{"compound": "Pb3SnS4", "space_group": "C2/m", "system": "(010) surface, 6.2 Å film", "method": "DFT (r2SCAN)", "remark": "doubtful", "workfunction [eV]": 3.7}
{"compound": "ScTiCo2", "space_group": "Fm-3m", "system": "(110) surface, 8.5 Å film", "method": "DFT (r2SCAN)", "remark": "doubtful", "workfunction [eV]": 4.0}
{"compound": "LiZrRhPb", "space_group": "F4̄3m, No. 216", "system": "(110) slab, 13.7 Å slab", "method": "DFT-PBEsol", "workfunction [eV]": 3.4}
{"compound": "Ba₂InO₄", "space_group": "I4/mmm, No. 139", "system": "(001) slab, 6.6 Å slab", "method": "DFT-PBEsol", "workfunction [eV]": 4.0}
{"compound": "Zr₂TiZn₃", "system": "(101) slab, ≈12-Å-thick layer, film plane {310} in the underlying cubic frame, outermost Zn exchanged for Cd", "method": "DFT-PBEsol", "workfunction [eV]": 3.8}
{"compound": "ScPt₂Zn", "space_group": "I4̄m2, No. 119", "system": "(100) slab, 3.8 Å slab", "method": "DFT (r2SCAN)", "remark": "doubtful", "workfunction [eV]": 3.5}
{"compound": "HfInSe₂", "space_group": "R3m, No. 160", "system": "(112̄0) slab, 5.4 Å slab", "method": "MS0", "workfunction [eV]": 4.1}
{"compound": "ScHfZn₂", "space_group": "Fm3̄m, No. 225", "system": "(110) slab, 4.6 Å slab", "method": "DFT (LDA)", "workfunction [eV]": 3.1}
{"compound": "CoNi", "space_group": "P-3m1", "system": "(10-11) surface, 4.1 Å film", "method": "DFT (r2SCAN)", "workfunction [eV]": 4.4}
{"compound": "BaMgAu₂Ga", "space_group": "I4̄m2, No. 119", "system": "(100) slab, 6.6 Å slab", "method": "vdW-DF-C09", "workfunction [eV]": 2.8}
{"compound": "La₃Ga₂Ge₄", "space_group": "C2/m, No. 12", "system": "(110) slab, 12.0 Å slab", "method": "DFT-PBEsol", "workfunction [eV]": 3.6}
{"compound": "Rh₄Pt", "space_group": "I4/m, No. 87", "system": "(001) slab, 7.6 Å slab", "method": "DFT (LDA)", "workfunction [eV]": 5.6}
{"compound": "Ti4CuAl3", "space_group": "R3m", "system": "(11-20) surface, 5.7 Å film", "method": "DFT (r2SCAN)", "remark": "doubtful: the cells may differ in a second way, such as a distortion that only some of them made, so their differences needn't come from the stated change", "workfunction [eV]": 3.6}
{"compound": "HfRuSb", "space_group": "F4̄3m, No. 216", "system": "(110) slab, 17.7 Å slab", "method": "r2SCAN+SOC", "workfunction [eV]": 4.1}
{"compound": "Pd₃Sb₂", "space_group": "Ibam, No. 72", "system": "(010) slab, 16.3 Å slab", "method": "DFT (r2SCAN)", "workfunction [eV]": 4.6}
{"compound": "MoNi₂Zn", "system": "(110) slab, about 7 Å thick, with chromium in place of the outermost molybdenum", "method": "DFT-PBEsol", "workfunction [eV]": 4.6}
{"compound": "Ta₂NbSiC₄", "space_group": "P3m1, No. 156", "system": "(112̄0) slab, 4.9 Å slab", "method": "SOGGA", "workfunction [eV]": 4.2}
{"compound": "SrNiAl₂", "space_group": "Cmcm, No. 63", "system": "(110) slab, 7.7 Å slab", "method": "r2SCAN+rVV10", "workfunction [eV]": 2.9}
{"compound": "YScAgCu", "space_group": "P4mm, No. 99", "system": "(110) slab, 9.5 Å slab", "method": "DFT (r2SCAN)", "workfunction [eV]": 3.3}
{"compound": "Hf₃ZrSe₆Te₂", "space_group": "Cm, No. 8", "system": "free-standing 2D crystal, 2-layer stack", "method": "rVV10", "workfunction [eV]": 5.1}
{"compound": "TaNb₂VC₂", "space_group": "P3m1, No. 156", "system": "(112̄0) slab, 9.2 Å slab", "method": "DFT-PBEsol", "workfunction [eV]": 3.5}
{"compound": "Ni3Cu2Ga", "space_group": "Cmmm", "system": "(100) surface, 3.7 Å film", "method": "DFT (r2SCAN)", "workfunction [eV]": 4.8}
{"compound": "Ta₂Al₃", "space_group": "Fdd2, No. 43", "system": "(100) slab, 4.6 Å slab", "method": "r2SCAN+SOC", "workfunction [eV]": 4.6}
{"compound": "MgSc₂Pd₃", "space_group": "P3̄m1, No. 164", "system": "(101̄0) slab, 7.9 Å slab", "method": "DFT (r2SCAN)", "workfunction [eV]": 3.6}